Computed values

PBEsol predicts that the (100) surface of Mg2SnSiP4 (I-4) (d_slab = 5.8 Å) has an electron affinity of 4.20 eV.

PBEsol predicts that the (110) surface of AgAt (F-43m) (d_slab = 14.1 Å) (remark: doubtful: the cells may differ in a second way, such as a distortion that only some of them made, so their differences needn't come from the stated change) has an electron affinity of 4.62 eV.

r²SCAN gives the (10-10) surface of Na3Ba3PBi2 (P-62m) (d_slab = 7.2 Å) an electron affinity of 2.63 eV.

PBEsol predicts that the (010) surface of SrSbO2Cl (P2_1/m) (d_slab = 8.3 Å) has an electron affinity of 2.30 eV.

HSE06 predicts that the (100) surface of Sn3Ge2Si (I-4m2) (H-passivated thin film, t = 8.6 Å) has an electron affinity of 3.35 eV.

r²SCAN gives the (100) surface of KLi2F3 (I4/mmm) (d_slab = 5.6 Å) an electron affinity of 0.59 eV.

HSE12s predicts that a two-dimensional crystal of In5Ga3Te4Se4 (Cm) (1 layer thick) (remark: doubtful) has an electron affinity of 4.04 eV.

optB88-vdW predicts that the (11-20) surface of CsLaSTe (R3m) (d_slab = 11.2 Å) has an electron affinity of 2.42 eV.

MS-PBEl gives the (010) surface of Y2ScN3 (Immm) (d_slab = 4.8 Å) an electron affinity of 1.96 eV.

r²SCAN gives the (11-20) surface of RbCdIrCl6 (P312) (6.5 Å film) an electron affinity of 5.30 eV.

LDA gives the (001) surface of ZnMoO4 (P2/c) (4.9 Å film) an electron affinity of 5.09 eV.

LDA gives the (11-20) surface of InAl3P2Sb2 (P3m1) (d_slab = 6.3 Å) an electron affinity of 4.66 eV.

r2SCAN+D3(BJ) predicts that the (010) surface of Ba2GeO2S2 (P2_1/m) (d_slab = 6.1 Å) has an electron affinity of 1.80 eV.

PBEsol gives the (010) surface of Cd2ZnSeTe2 (Cm) (8.8 Å film) an electron affinity of 3.88 eV.

r2SCAN+D3(BJ)+SOC gives a sheet of VTe2 (R3m) (1 layer) an electron affinity of 4.90 eV.

vdW-DF-C09 gives the (110) surface of LiCaCoH6 (F-43m) (d_slab = 7.1 Å) an electron affinity of 2.90 eV.